Relaxed structures from a DFT study of an N vacancy near the interface of pseudomorphic Al0.5Ga0.5N on GaN(0001)

They can include metastable forms and reference structures, such as a clean host or a free molecule. Learned potentials proposed many of the starting structures, and made any amorphous part.

A periodic cell (Al40Ga120N159, charge -2, net moment 1 μB), relaxed in r2SCAN:
319
Lattice="12.7344 0 0 0 11.0283 0 0 0 25.6158" pbc="T T T"
N 1.569 4.553 0.645
N 12.687 7.35 0.644
N 3.166 1.821 0.681
N 6.348 1.835 0.732
N 9.532 1.827 0.679
N 12.724 1.812 0.722
N 4.753 4.598 0.732
N 7.932 4.585 0.682
N 11.124 4.581 0.715
N 3.15 7.334 0.709
N 6.327 7.339 0.69
N 9.52 7.344 0.719
N 1.587 10.089 0.731
N 4.747 10.088 0.691
N 7.942 10.104 0.728
N 11.123 10.097 0.675
Ga 11.12 0.902 1.343
Ga 3.161 3.661 1.343
Ga 9.523 3.665 1.342
Ga 12.719 3.656 1.343
Ga 1.535 6.399 1.275
Ga 7.921 6.423 1.347
Ga 11.119 6.425 1.342
Ga 12.716 9.175 1.34
Ga 1.587 0.898 1.368
Ga 4.751 0.9 1.352
Ga 7.944 0.918 1.36
Ga 6.343 3.679 1.371
Ga 4.731 6.438 1.392
Ga 3.169 9.152 1.392
Ga 6.342 9.178 1.352
Ga 9.539 9.184 1.356
N 1.458 6.352 3.172
N 1.593 0.883 3.32
N 4.76 0.902 3.3
N 7.942 0.923 3.309
N 11.124 0.899 3.295
N 12.697 3.628 3.287
N 3.17 3.665 3.294
N 6.331 3.689 3.321
N 9.521 3.666 3.293
N 7.917 6.429 3.295
N 11.089 6.415 3.285
N 4.7 6.458 3.345
N 3.176 9.116 3.345
N 6.358 9.187 3.299
N 9.54 9.185 3.304
N 12.729 9.179 3.291
Ga 3.178 1.831 3.949
Ga 6.344 1.845 3.948
Ga 9.541 1.832 3.942
Ga 12.727 1.801 3.942
Ga 1.552 4.558 3.905
Ga 7.935 4.596 3.946
Ga 11.122 4.578 3.927
Ga 9.515 7.343 3.939
Ga 12.688 7.33 3.904
Ga 7.948 10.109 3.942
Ga 11.142 10.093 3.942
Ga 4.737 4.631 3.98
Ga 6.324 7.353 3.956
Ga 1.612 10.06 3.978
Ga 4.759 10.086 3.958
Ga 2.987 7.238 4.066
N 0.028 1.793 5.896
N 9.567 1.843 5.894
N 3.201 1.858 5.9
N 6.371 1.901 5.902
N 1.568 4.55 5.855
N 7.962 4.611 5.898
N 11.143 4.579 5.882
N 4.74 4.743 5.935
N 12.701 7.349 5.855
N 6.434 7.391 5.894
N 9.563 7.355 5.891
N 1.711 10.014 5.932
N 8 10.143 5.895
N 11.18 10.103 5.894
N 4.848 10.169 5.895
Ga 1.69 6.478 6.254
Ga 1.643 0.865 6.529
Ga 11.158 0.909 6.528
Ga 4.794 0.951 6.536
Ga 7.961 0.952 6.529
Ga 0.004 3.652 6.517
Ga 3.187 3.718 6.52
Ga 9.549 3.68 6.527
Ga 6.333 3.757 6.535
Ga 7.975 6.446 6.534
Ga 11.154 6.422 6.518
Ga 0.055 9.171 6.517
Ga 6.413 9.222 6.531
Ga 9.581 9.194 6.525
Ga 4.72 6.718 6.61
Ga 3.408 9.018 6.608
N 1.656 6.467 8.349
N 1.609 0.928 8.488
N 4.796 0.94 8.496
N 7.974 0.934 8.49
N 11.159 0.926 8.486
N 0.016 3.686 8.476
N 3.202 3.688 8.48
N 6.382 3.694 8.494
N 9.563 3.686 8.485
N 7.987 6.447 8.494
N 11.169 6.437 8.478
N 0.024 9.2 8.477
N 6.395 9.208 8.497
N 9.573 9.199 8.487
N 4.821 6.44 8.575
N 3.212 9.229 8.573
Ga 0.02 1.849 9.11
Ga 9.57 1.849 9.116
Ga 3.198 1.855 9.114
Ga 6.383 1.858 9.12
Ga 1.616 4.642 9.056
Ga 4.79 4.607 9.127
Ga 7.975 4.61 9.12
Ga 11.16 4.602 9.11
Ga 0.059 7.349 9.056
Ga 3.207 7.367 9.12
Ga 6.404 7.372 9.143
Ga 9.581 7.36 9.116
Ga 1.61 10.122 9.124
Ga 4.809 10.135 9.142
Ga 7.983 10.123 9.121
Ga 11.17 10.113 9.111
N 1.606 4.616 11.04
N 0.027 7.356 11.041
N 0.011 1.847 11.076
N 3.197 1.85 11.078
N 6.381 1.848 11.086
N 9.568 1.848 11.077
N 4.785 4.596 11.097
N 7.975 4.606 11.082
N 11.153 4.601 11.075
N 3.191 7.358 11.094
N 6.395 7.37 11.103
N 9.569 7.36 11.081
N 1.597 10.12 11.094
N 4.802 10.127 11.102
N 7.976 10.12 11.086
N 11.162 10.117 11.074
Ga 1.604 0.93 11.704
Ga 4.786 0.935 11.721
Ga 7.975 0.93 11.705
Ga 11.157 0.925 11.709
Ga 0.021 3.691 11.685
Ga 3.185 3.688 11.704
Ga 6.381 3.687 11.709
Ga 9.564 3.684 11.713
Ga 1.603 6.439 11.709
Ga 4.791 6.443 11.699
Ga 7.979 6.441 11.721
Ga 11.17 6.444 11.687
Ga 0.013 9.188 11.703
Ga 3.198 9.201 11.698
Ga 6.386 9.203 11.729
Ga 9.57 9.2 11.702
N 1.632 0.944 13.665
N 4.753 0.911 13.695
N 8.001 0.944 13.666
N 11.121 0.906 13.686
N 0.043 3.701 13.652
N 3.156 3.665 13.685
N 6.41 3.701 13.67
N 9.53 3.663 13.688
N 1.568 6.419 13.686
N 7.941 6.42 13.694
N 4.818 6.458 13.665
N 11.188 6.458 13.653
N 3.225 9.215 13.664
N 6.348 9.18 13.7
N 9.593 9.214 13.664
N 12.711 9.173 13.683
Ga 0.01 1.847 14.268
Al 3.19 1.846 14.262
Ga 6.378 1.845 14.276
Al 9.561 1.843 14.261
Al 1.599 4.601 14.26
Ga 4.783 4.602 14.269
Al 7.969 4.6 14.265
Ga 11.156 4.602 14.265
Al 0.009 7.356 14.26
Ga 3.194 7.359 14.268
Al 6.377 7.357 14.263
Ga 9.566 7.358 14.271
Ga 1.601 10.114 14.268
Al 4.783 10.116 14.263
Ga 7.972 10.117 14.277
Al 11.153 10.113 14.259
N 3.153 1.822 16.162
N 9.521 1.821 16.161
N 0.032 1.859 16.235
N 6.401 1.857 16.241
N 1.56 4.578 16.16
N 4.808 4.614 16.237
N 7.929 4.578 16.164
N 11.176 4.615 16.234
N 6.338 7.335 16.163
N 12.704 7.335 16.16
N 3.216 7.371 16.236
N 9.585 7.372 16.237
N 1.624 10.129 16.235
N 4.745 10.093 16.163
N 7.993 10.129 16.241
N 11.113 10.092 16.16
Al 1.598 0.923 16.793
Ga 4.77 0.917 16.801
Al 7.966 0.923 16.799
Ga 11.138 0.916 16.799
Al 0.006 3.68 16.795
Ga 3.178 3.674 16.8
Al 6.373 3.68 16.797
Ga 9.546 3.673 16.799
Ga 1.587 6.43 16.799
Al 4.782 6.437 16.795
Ga 7.954 6.431 16.8
Al 11.149 6.437 16.795
Al 3.19 9.194 16.794
Ga 6.362 9.188 16.8
Al 9.559 9.194 16.796
Ga 12.729 9.187 16.799
N 1.625 0.938 18.689
N 7.991 0.938 18.695
N 0.032 3.694 18.691
N 6.399 3.695 18.693
N 4.808 6.452 18.691
N 11.174 6.452 18.691
N 3.216 9.209 18.691
N 9.583 9.209 18.692
N 4.741 0.899 18.764
N 11.107 0.899 18.762
N 3.148 3.655 18.763
N 9.515 3.656 18.763
N 1.556 6.412 18.762
N 7.923 6.413 18.763
N 6.332 9.17 18.764
N 12.699 9.17 18.762
Ga 0.005 1.839 19.328
Al 3.176 1.833 19.33
Ga 6.371 1.841 19.333
Al 9.542 1.833 19.331
Al 1.584 4.59 19.329
Ga 4.78 4.598 19.329
Al 7.95 4.591 19.331
Ga 11.146 4.597 19.328
Al 6.359 7.348 19.33
Al 12.726 7.348 19.328
Ga 3.188 7.355 19.329
Ga 9.553 7.355 19.33
Ga 1.597 10.112 19.328
Al 4.768 10.105 19.331
Ga 7.962 10.112 19.332
Al 11.134 10.105 19.329
N 3.14 1.81 21.221
N 9.505 1.812 21.222
N 1.547 4.567 21.22
N 7.912 4.57 21.223
N 6.321 7.328 21.221
N 12.687 7.327 21.219
N 4.732 10.083 21.222
N 11.096 10.084 21.22
N 0.023 1.848 21.289
N 6.389 1.852 21.295
N 4.799 4.609 21.29
N 11.163 4.607 21.288
N 3.206 7.365 21.29
N 9.569 7.366 21.29
N 1.616 10.123 21.288
N 7.98 10.123 21.294
Al 1.588 0.914 21.865
Ga 4.757 0.906 21.869
Al 7.953 0.917 21.867
Ga 11.123 0.908 21.863
Ga 3.168 3.663 21.861
Al 6.36 3.674 21.868
Ga 9.53 3.665 21.864
Al 12.727 3.67 21.858
Ga 1.572 6.421 21.858
Al 4.77 6.43 21.863
Ga 7.937 6.423 21.866
Al 11.133 6.429 21.858
Al 3.179 9.188 21.863
Ga 6.347 9.179 21.869
Al 9.544 9.188 21.864
Ga 12.717 9.183 21.859
N 0.017 3.681 23.746
N 11.155 6.444 23.745
N 1.617 0.928 23.756
N 4.728 0.887 23.825
N 7.979 0.933 23.759
N 11.092 0.89 23.818
N 3.141 3.643 23.813
N 9.497 3.648 23.819
N 6.385 3.69 23.759
N 1.538 6.401 23.812
N 4.795 6.446 23.753
N 7.903 6.406 23.822
N 3.207 9.202 23.753
N 6.317 9.161 23.826
N 9.571 9.204 23.755
N 12.687 9.168 23.811
Al 3.167 1.825 24.405
Ga 6.356 1.835 24.401
Al 9.532 1.828 24.402
Ga 12.728 1.826 24.393
Al 1.573 4.572 24.381
Ga 4.764 4.595 24.402
Al 7.937 4.585 24.405
Ga 11.132 4.588 24.387
Ga 3.172 7.346 24.388
Al 6.34 7.341 24.411
Ga 9.535 7.347 24.392
Al 12.706 7.346 24.38
Ga 1.588 10.1 24.4
Al 4.754 10.095 24.413
Ga 7.948 10.105 24.398
Al 11.125 10.099 24.399

A periodic cell (Al40Ga120N159, charge -1), relaxed in r2SCAN:
319
Lattice="12.7344 0 0 0 11.0283 0 0 0 25.6158" pbc="T T T"
N 6.41 7.351 0.648
N 0.021 1.834 0.736
N 3.196 1.821 0.686
N 6.38 1.812 0.726
N 9.564 1.827 0.683
N 1.611 4.595 0.689
N 4.797 4.555 0.694
N 7.976 4.579 0.673
N 11.167 4.586 0.732
N 0.033 7.339 0.693
N 3.219 7.333 0.713
N 9.582 7.344 0.723
N 1.619 10.09 0.743
N 4.777 10.086 0.689
N 7.976 10.098 0.726
N 11.158 10.102 0.686
Ga 11.155 0.911 1.35
Ga 3.193 3.661 1.343
Ga 6.392 3.656 1.344
Ga 9.566 3.664 1.343
Ga 4.83 6.405 1.289
Ga 7.981 6.418 1.33
Ga 6.372 9.175 1.341
Ga 1.614 0.906 1.365
Ga 4.778 0.891 1.357
Ga 7.979 0.908 1.357
Ga 0.033 3.678 1.371
Ga 1.633 6.431 1.379
Ga 11.178 6.429 1.359
Ga 0.011 9.177 1.353
Ga 3.207 9.15 1.394
Ga 9.572 9.183 1.357
N 4.907 6.355 3.184
N 1.605 0.904 3.311
N 4.772 0.881 3.316
N 7.976 0.902 3.307
N 11.157 0.921 3.305
N 6.406 3.628 3.291
N 0.037 3.689 3.325
N 3.191 3.665 3.297
N 9.575 3.666 3.297
N 8.01 6.413 3.281
N 11.182 6.431 3.306
N 1.663 6.456 3.34
N 0.003 9.188 3.302
N 6.367 9.18 3.295
N 9.563 9.184 3.308
N 3.192 9.113 3.353
Ga 0.019 1.844 3.948
Ga 3.189 1.831 3.949
Ga 6.37 1.801 3.942
Ga 9.56 1.832 3.942
Ga 4.814 4.556 3.902
Ga 7.977 4.579 3.93
Ga 11.164 4.595 3.942
Ga 6.415 7.331 3.904
Ga 9.582 7.343 3.939
Ga 7.958 10.092 3.939
Ga 11.151 10.11 3.946
Ga 1.628 4.632 3.983
Ga 0.041 7.353 3.955
Ga 1.605 10.085 3.955
Ga 4.753 10.061 3.982
Ga 3.375 7.234 4.063
N 6.337 1.794 5.898
N 9.533 1.843 5.897
N 3.164 1.859 5.903
N 12.727 1.902 5.904
N 4.799 4.548 5.856
N 7.957 4.58 5.886
N 11.137 4.611 5.898
N 1.625 4.745 5.938
N 6.4 7.35 5.857
N 9.534 7.356 5.893
N 12.664 7.392 5.894
N 4.653 10.016 5.937
N 7.919 10.103 5.894
N 11.099 10.143 5.899
N 1.516 10.172 5.895
Ga 4.678 6.477 6.249
Ga 4.722 0.867 6.528
Ga 7.941 0.908 6.527
Ga 1.571 0.952 6.534
Ga 11.138 0.953 6.528
Ga 3.178 3.719 6.518
Ga 6.361 3.652 6.516
Ga 9.551 3.681 6.525
Ga 0.031 3.759 6.533
Ga 7.945 6.424 6.517
Ga 11.123 6.446 6.533
Ga 6.31 9.172 6.516
Ga 9.518 9.195 6.524
Ga 12.687 9.222 6.53
Ga 1.642 6.724 6.606
Ga 2.953 9.021 6.61
N 4.709 6.467 8.354
N 1.568 0.94 8.498
N 4.756 0.929 8.486
N 7.94 0.927 8.489
N 11.124 0.935 8.488
N 3.163 3.688 8.48
N 6.349 3.687 8.477
N 9.536 3.686 8.485
N 12.716 3.695 8.494
N 7.93 6.438 8.476
N 11.112 6.447 8.497
N 6.341 9.201 8.478
N 9.525 9.2 8.486
N 12.704 9.209 8.497
N 1.545 6.441 8.568
N 3.153 9.23 8.575
Ga 6.343 1.85 9.108
Ga 9.532 1.849 9.114
Ga 3.169 1.855 9.112
Ga 12.713 1.859 9.118
Ga 1.575 4.609 9.121
Ga 4.749 4.64 9.056
Ga 7.94 4.604 9.105
Ga 11.125 4.61 9.12
Ga 6.309 7.35 9.054
Ga 3.155 7.369 9.118
Ga 9.516 7.361 9.115
Ga 12.699 7.372 9.14
Ga 1.556 10.135 9.144
Ga 4.755 10.124 9.12
Ga 7.929 10.112 9.112
Ga 11.116 10.124 9.116
N 4.758 4.613 11.044
N 6.341 7.356 11.038
N 3.172 1.85 11.075
N 6.348 1.847 11.074
N 9.535 1.848 11.074
N 12.712 1.849 11.084
N 1.578 4.599 11.088
N 7.946 4.604 11.067
N 11.123 4.604 11.085
N 3.168 7.358 11.091
N 9.525 7.36 11.079
N 12.708 7.369 11.098
N 1.561 10.125 11.105
N 4.767 10.123 11.086
N 7.937 10.115 11.077
N 11.121 10.122 11.078
Ga 1.577 0.937 11.709
Ga 4.76 0.928 11.713
Ga 7.941 0.927 11.697
Ga 11.123 0.928 11.714
Ga 3.174 3.689 11.702
Ga 6.346 3.691 11.684
Ga 9.531 3.684 11.711
Ga 12.72 3.687 11.707
Ga 1.572 6.441 11.708
Ga 4.76 6.442 11.697
Ga 7.929 6.442 11.696
Ga 11.119 6.443 11.709
Ga 3.168 9.202 11.696
Ga 6.347 9.188 11.701
Ga 9.531 9.2 11.701
Ga 12.708 9.203 11.727
N 6.386 3.701 13.647
N 1.613 0.948 13.666
N 4.734 0.908 13.685
N 7.979 0.942 13.656
N 11.099 0.907 13.686
N 0.019 3.701 13.665
N 3.146 3.666 13.679
N 9.507 3.663 13.682
N 1.548 6.421 13.685
N 7.913 6.421 13.673
N 4.798 6.456 13.657
N 11.159 6.456 13.665
N 3.203 9.216 13.659
N 6.326 9.173 13.678
N 9.57 9.214 13.66
N 12.688 9.18 13.695
Al 3.176 1.847 14.26
Ga 6.358 1.847 14.267
Al 9.539 1.843 14.259
Ga 12.724 1.845 14.276
Al 1.584 4.601 14.257
Ga 4.768 4.602 14.27
Al 7.946 4.601 14.253
Ga 11.131 4.601 14.274
Ga 3.174 7.359 14.267
Al 6.356 7.356 14.259
Ga 9.537 7.358 14.27
Al 12.723 7.357 14.261
Ga 1.583 10.117 14.272
Al 4.766 10.113 14.255
Ga 7.947 10.114 14.269
Al 11.13 10.116 14.265
N 3.146 1.822 16.158
N 9.512 1.821 16.157
N 0.024 1.857 16.237
N 6.393 1.859 16.23
N 1.554 4.577 16.157
N 4.801 4.614 16.233
N 7.92 4.579 16.153
N 11.166 4.614 16.235
N 6.329 7.335 16.157
N 12.695 7.335 16.16
N 3.209 7.371 16.232
N 9.573 7.371 16.233
N 1.617 10.129 16.235
N 4.738 10.092 16.155
N 7.983 10.129 16.232
N 11.102 10.093 16.162
Al 1.592 0.923 16.797
Ga 4.763 0.916 16.797
Al 7.958 0.923 16.795
Ga 11.129 0.917 16.803
Al 0 3.68 16.797
Ga 3.172 3.674 16.8
Al 6.367 3.68 16.795
Ga 9.537 3.673 16.799
Ga 1.58 6.43 16.799
Al 4.775 6.437 16.795
Ga 7.946 6.43 16.8
Al 11.142 6.437 16.796
Al 3.184 9.194 16.794
Ga 6.354 9.187 16.799
Al 9.549 9.194 16.797
Ga 12.722 9.188 16.801
N 1.627 0.938 18.692
N 7.995 0.938 18.689
N 0.036 3.695 18.691
N 6.404 3.694 18.689
N 4.812 6.452 18.69
N 11.179 6.452 18.691
N 3.219 9.209 18.689
N 9.587 9.209 18.692
N 4.744 0.898 18.758
N 11.111 0.899 18.764
N 3.152 3.655 18.761
N 9.52 3.655 18.76
N 1.561 6.413 18.76
N 7.929 6.412 18.76
N 6.336 9.17 18.759
N 12.703 9.17 18.761
Ga 0.009 1.841 19.334
Al 3.18 1.832 19.331
Ga 6.376 1.839 19.33
Al 9.548 1.833 19.332
Al 1.589 4.591 19.33
Ga 4.784 4.597 19.331
Al 7.957 4.589 19.329
Ga 11.152 4.598 19.333
Al 6.365 7.347 19.329
Al 12.732 7.348 19.331
Ga 3.192 7.355 19.33
Ga 9.561 7.355 19.332
Ga 1.6 10.112 19.333
Al 4.772 10.104 19.328
Ga 7.968 10.112 19.331
Al 11.14 10.104 19.333
N 3.153 1.809 21.222
N 9.523 1.812 21.223
N 1.562 4.569 21.22
N 7.932 4.567 21.219
N 6.34 7.327 21.22
N 12.707 7.327 21.222
N 4.745 10.084 21.218
N 11.116 10.084 21.225
N 6.405 1.847 21.29
N 0.039 1.851 21.296
N 4.814 4.605 21.291
N 11.183 4.608 21.294
N 3.222 7.365 21.29
N 9.593 7.365 21.292
N 1.629 10.122 21.293
N 7.999 10.122 21.291
Al 1.603 0.914 21.871
Ga 4.772 0.906 21.866
Al 7.972 0.915 21.866
Ga 11.142 0.909 21.869
Al 0.014 3.673 21.869
Ga 3.179 3.663 21.863
Al 6.381 3.669 21.86
Ga 9.552 3.665 21.866
Ga 1.591 6.422 21.865
Al 4.788 6.429 21.861
Ga 7.961 6.421 21.859
Al 11.158 6.431 21.869
Ga 0 9.179 21.871
Al 3.195 9.187 21.865
Ga 6.364 9.182 21.861
Al 9.564 9.188 21.866
N 6.422 3.681 23.75
N 1.638 0.927 23.765
N 4.75 0.887 23.822
N 8.008 0.931 23.758
N 11.122 0.892 23.825
N 3.155 3.643 23.816
N 9.534 3.647 23.821
N 0.051 3.69 23.762
N 1.572 6.404 23.818
N 4.829 6.442 23.752
N 7.946 6.402 23.811
N 11.198 6.446 23.762
N 3.231 9.202 23.755
N 6.343 9.167 23.814
N 9.601 9.204 23.758
N 12.714 9.161 23.829
Ga 0.019 1.835 24.403
Al 3.192 1.825 24.407
Ga 6.383 1.826 24.395
Al 9.561 1.827 24.404
Al 1.603 4.589 24.409
Ga 4.794 4.577 24.375
Al 7.971 4.582 24.395
Ga 11.164 4.59 24.4
Al 0.018 7.34 24.413
Ga 3.204 7.346 24.39
Al 6.388 7.345 24.382
Ga 9.575 7.347 24.393
Ga 1.614 10.099 24.409
Al 4.78 10.095 24.408
Ga 7.976 10.103 24.395
Al 11.154 10.1 24.407

A periodic cell (Al40Ga120N159, net moment 1 μB), relaxed in r2SCAN:
319
Lattice="12.7344 0 0 0 11.0283 0 0 0 25.6158" pbc="T T T"
N 9.548 1.847 0.683
N 3.181 1.851 0.676
N 6.371 1.855 0.725
N 12.732 1.855 0.725
N 1.591 4.615 0.69
N 4.775 4.617 0.736
N 7.957 4.607 0.686
N 11.143 4.609 0.732
N 0.003 7.358 0.69
N 3.185 7.374 0.722
N 6.359 7.359 0.689
N 9.552 7.361 0.735
N 1.581 10.129 0.711
N 4.785 10.128 0.666
N 7.961 10.12 0.728
N 11.139 10.117 0.682
Ga 1.594 0.938 1.342
Ga 4.772 0.932 1.33
Ga 11.137 0.926 1.338
Ga 3.177 3.685 1.339
Ga 9.545 3.683 1.341
Ga 7.949 6.442 1.348
Ga 3.188 9.225 1.31
Ga 6.362 9.197 1.337
Ga 12.727 9.196 1.337
Ga 7.963 0.932 1.35
Ga 0.005 3.694 1.352
Ga 6.371 3.694 1.352
Ga 11.15 6.448 1.361
Ga 1.598 6.451 1.354
Ga 4.767 6.458 1.366
Ga 9.555 9.203 1.353
N 3.185 9.272 3.244
N 1.587 0.945 3.294
N 4.779 0.943 3.287
N 7.959 0.927 3.305
N 11.141 0.925 3.298
N 0.004 3.696 3.306
N 3.18 3.684 3.294
N 6.365 3.696 3.306
N 9.548 3.683 3.301
N 7.947 6.444 3.311
N 11.153 6.447 3.319
N 1.623 6.463 3.33
N 4.744 6.464 3.336
N 6.365 9.193 3.296
N 9.552 9.197 3.307
N 12.731 9.193 3.296
Ga 3.184 1.848 3.93
Ga 9.551 1.843 3.938
Ga 6.367 1.853 3.932
Ga 12.731 1.853 3.932
Ga 1.6 4.609 3.94
Ga 4.765 4.608 3.936
Ga 7.958 4.604 3.941
Ga 11.142 4.603 3.938
Ga 9.549 7.357 3.94
Ga 1.58 10.136 3.911
Ga 4.786 10.137 3.915
Ga 7.956 10.112 3.933
Ga 11.144 10.113 3.937
Ga 0.019 7.359 3.958
Ga 6.349 7.359 3.957
Ga 3.183 7.472 3.976
N 3.183 1.82 5.886
N 6.368 1.83 5.89
N 9.55 1.829 5.894
N 12.731 1.827 5.89
N 1.592 4.56 5.89
N 4.772 4.561 5.888
N 7.957 4.59 5.897
N 11.143 4.588 5.895
N 0.079 7.322 5.916
N 6.287 7.322 5.916
N 9.549 7.337 5.899
N 1.581 10.108 5.869
N 4.785 10.111 5.871
N 7.953 10.09 5.891
N 11.146 10.089 5.893
Ga 3.183 9.127 6.393
Ga 1.592 0.909 6.522
Ga 4.774 0.911 6.523
Ga 7.956 0.904 6.524
Ga 11.143 0.904 6.524
Ga 3.182 3.65 6.528
Ga 6.37 3.666 6.53
Ga 9.55 3.67 6.528
Ga 12.728 3.663 6.53
Ga 7.931 6.425 6.531
Ga 11.169 6.423 6.53
Ga 0.012 9.17 6.523
Ga 6.354 9.171 6.523
Ga 9.549 9.178 6.528
Ga 1.72 6.383 6.569
Ga 4.644 6.384 6.568
N 3.182 9.143 8.403
N 1.592 0.899 8.479
N 4.772 0.9 8.477
N 7.958 0.905 8.482
N 11.141 0.905 8.48
N 3.182 3.656 8.486
N 6.365 3.659 8.488
N 9.549 3.665 8.484
N 12.733 3.659 8.488
N 1.584 6.412 8.523
N 4.779 6.412 8.524
N 7.957 6.421 8.484
N 11.142 6.42 8.486
N 6.368 9.175 8.478
N 9.549 9.178 8.486
N 12.731 9.175 8.478
Ga 3.183 1.819 9.116
Ga 6.364 1.819 9.117
Ga 9.55 1.826 9.114
Ga 12.733 1.818 9.117
Ga 1.591 4.57 9.13
Ga 4.772 4.569 9.132
Ga 7.957 4.583 9.118
Ga 11.141 4.581 9.121
Ga 3.18 7.333 9.128
Ga 6.37 7.341 9.12
Ga 9.548 7.339 9.116
Ga 12.73 7.341 9.12
Ga 1.601 10.08 9.087
Ga 4.763 10.081 9.085
Ga 7.955 10.096 9.117
Ga 11.143 10.097 9.114
N 4.769 10.094 11.05
N 3.184 1.825 11.07
N 6.362 1.823 11.076
N 9.551 1.828 11.07
N 12.731 1.823 11.076
N 1.593 4.58 11.082
N 4.771 4.578 11.087
N 7.959 4.585 11.073
N 11.139 4.582 11.079
N 3.179 7.342 11.084
N 6.37 7.343 11.076
N 9.547 7.339 11.076
N 12.733 7.343 11.076
N 1.594 10.091 11.055
N 7.954 10.097 11.075
N 11.144 10.099 11.07
Ga 1.592 0.902 11.697
Ga 4.771 0.9 11.707
Ga 7.959 0.908 11.703
Ga 11.139 0.906 11.714
Ga 3.18 3.659 11.722
Ga 6.368 3.663 11.708
Ga 9.547 3.664 11.715
Ga 12.733 3.663 11.708
Ga 1.587 6.421 11.715
Ga 4.776 6.423 11.705
Ga 7.956 6.422 11.717
Ga 11.141 6.424 11.707
Ga 0 9.18 11.709
Ga 3.183 9.181 11.705
Ga 6.36 9.18 11.709
Ga 9.55 9.18 11.703
N 1.622 0.928 13.652
N 4.743 0.891 13.676
N 7.99 0.93 13.657
N 11.11 0.894 13.681
N 3.151 3.648 13.686
N 0.029 3.686 13.66
N 6.398 3.686 13.66
N 9.518 3.651 13.682
N 1.559 6.407 13.683
N 4.806 6.444 13.659
N 7.927 6.408 13.683
N 11.172 6.444 13.66
N 3.214 9.203 13.658
N 6.333 9.167 13.678
N 9.581 9.201 13.657
N 12.704 9.167 13.678
Ga 0.001 1.83 14.274
Al 3.183 1.828 14.261
Ga 6.367 1.83 14.274
Al 9.55 1.831 14.263
Al 1.59 4.588 14.264
Ga 4.776 4.588 14.276
Al 7.958 4.588 14.264
Ga 11.142 4.589 14.277
Al -0.001 7.346 14.262
Ga 3.184 7.346 14.274
Al 6.366 7.346 14.262
Ga 9.551 7.346 14.276
Ga 1.592 10.103 14.276
Al 4.774 10.102 14.263
Ga 7.959 10.103 14.273
Al 11.142 10.102 14.261
N 3.15 1.814 16.157
N 9.517 1.816 16.159
N 0.029 1.851 16.234
N 6.395 1.851 16.233
N 1.558 4.573 16.159
N 4.804 4.609 16.235
N 7.925 4.573 16.16
N 11.171 4.609 16.235
N 6.333 7.33 16.158
N 12.7 7.33 16.158
N 3.212 7.367 16.234
N 9.579 7.367 16.235
N 1.62 10.123 16.234
N 4.741 10.087 16.159
N 7.987 10.123 16.233
N 11.109 10.087 16.157
Al 1.595 0.919 16.8
Ga 4.766 0.911 16.804
Al 7.962 0.919 16.799
Ga 11.134 0.911 16.803
Al 0.003 3.676 16.799
Ga 3.175 3.668 16.803
Al 6.37 3.676 16.799
Ga 9.542 3.669 16.805
Ga 1.583 6.426 16.803
Al 4.779 6.433 16.799
Ga 7.95 6.426 16.804
Al 11.146 6.433 16.799
Al 3.187 9.19 16.799
Ga 6.359 9.183 16.803
Al 9.554 9.19 16.799
Ga 12.725 9.183 16.804
N 1.626 0.941 18.694
N 7.993 0.94 18.693
N 0.034 3.697 18.694
N 6.402 3.697 18.694
N 4.809 6.454 18.693
N 11.176 6.454 18.694
N 3.218 9.212 18.693
N 9.585 9.211 18.693
N 4.742 0.902 18.764
N 11.109 0.901 18.763
N 3.15 3.659 18.762
N 9.518 3.659 18.764
N 1.558 6.416 18.763
N 7.926 6.416 18.764
N 6.334 9.172 18.763
N 12.701 9.172 18.763
Ga 0.006 1.844 19.334
Al 3.178 1.838 19.332
Ga 6.374 1.844 19.334
Al 9.545 1.837 19.333
Al 1.586 4.594 19.332
Ga 4.782 4.601 19.334
Al 7.954 4.594 19.334
Ga 11.149 4.601 19.335
Ga 3.19 7.358 19.333
Al 6.362 7.351 19.332
Ga 9.557 7.358 19.334
Al 12.729 7.351 19.333
Ga 1.598 10.115 19.333
Al 4.77 10.108 19.332
Ga 7.966 10.115 19.334
Al 11.137 10.108 19.333
N 3.147 1.824 21.224
N 9.514 1.823 21.226
N 1.555 4.58 21.225
N 7.923 4.58 21.227
N 6.331 7.335 21.225
N 12.697 7.335 21.225
N 4.74 10.094 21.225
N 11.105 10.093 21.225
N 0.029 1.863 21.295
N 6.399 1.863 21.295
N 4.806 4.619 21.295
N 11.173 4.619 21.297
N 3.214 7.375 21.295
N 9.581 7.375 21.297
N 1.621 10.133 21.295
N 7.99 10.132 21.295
Al 1.595 0.929 21.863
Ga 4.766 0.921 21.861
Al 7.963 0.927 21.866
Ga 11.132 0.919 21.864
Al 0.004 3.686 21.867
Ga 3.174 3.678 21.866
Al 6.371 3.686 21.867
Ga 9.541 3.676 21.866
Ga 1.581 6.433 21.864
Al 4.779 6.441 21.865
Ga 7.949 6.433 21.867
Al 11.146 6.441 21.868
Al 3.187 9.199 21.864
Ga 6.359 9.189 21.863
Al 9.554 9.198 21.867
Ga 12.723 9.189 21.863
N 4.741 0.912 23.819
N 7.995 0.948 23.761
N 11.107 0.907 23.824
N 1.626 0.953 23.756
N 0.036 3.709 23.763
N 3.148 3.669 23.826
N 6.402 3.709 23.763
N 9.515 3.665 23.826
N 1.557 6.423 23.823
N 7.923 6.422 23.827
N 4.811 6.464 23.76
N 11.178 6.463 23.764
N 3.219 9.222 23.758
N 6.334 9.176 23.821
N 9.586 9.218 23.762
N 12.697 9.176 23.822
Al 3.18 1.848 24.395
Al 9.547 1.845 24.4
Ga 0.003 1.852 24.39
Ga 6.373 1.852 24.39
Al 1.588 4.606 24.404
Ga 4.78 4.611 24.397
Al 7.956 4.603 24.403
Ga 11.146 4.608 24.395
Ga 3.188 7.365 24.387
Al 6.362 7.358 24.403
Ga 9.555 7.363 24.397
Al 12.732 7.358 24.404
Ga 1.591 10.125 24.38
Al 4.777 10.12 24.389
Ga 7.964 10.12 24.392
Al 11.138 10.116 24.399
